Sr2Pd3CuGa4 [P-4m2] by r²SCAN → bulk modulus B0 83 GPa